## Pd12Al3Bi (space group P4/mmm)
DFT-r2SCAN results
optical reflectivity R at 450 nm: 63 %
optical reflectivity R at 550 nm: 62 %
optical reflectivity R at 633 nm: 64 %
optical reflectivity R at 650 nm: 64 %

## PtZn2 (space group Immm)
DFT-r2SCAN results
D(E_F) with spin-orbit interaction: 0.26 per eV per atom
cohesive energy including spin-orbit coupling: 3.15 eV per atom

## HgCdS2 (space group Pnma)
DFT-HSE06 results
computed band gap: 0.90 eV

## LuThPd2 (space group Amm2)
DFT-r2SCAN results
ρλ product along the least favorable axis: 17.9 ×10⁻¹⁶ Ω m²

## KCuTiSeS2 (space group P2_1/m)
DFT-r2SCAN results
fraction of incident sunlight absorbed by an opaque specimen: 69 %
visible light transmittance of a 10 nm film: 49 %
spectral extent of optical hyperbolicity: 0.00 eV
average interband ε₂ between 800 and 2500 nm: 3.0

## SnVSe4 (space group C2/m)
r²SCAN+rVV10 results
tin 5s occupation number per atom: 1.3
centre of gravity of the occupied Sn 5s states with respect to the Fermi energy: -7.68 eV
tin 5p occupation number per atom: 2.1
vanadium 3d occupation number per atom: 3.6
centre of gravity of the occupied V 3d states with respect to the Fermi energy: -1.87 eV
selenium 4p occupation number per atom: 4.4

## Mg4Ir7As6 (space group Im-3m)
DFT-r2SCAN results
intraband plasma frequency: 2.63 eV
rms Fermi velocity ⟨v_F²⟩^(1/2): 3.44 ×10⁵ m/s
product of resistivity and mean free path: 27.3 ×10⁻¹⁶ Ω m²

## TlMnVCl6 (space group C2)
r²SCAN with spin–orbit coupling results
magneto-crystalline anisotropy energy density K_MCA: 0.016 MJ/m³
MCA energy: 0.012 meV per magnetic atom
spin-only magnetisation: 0.33 T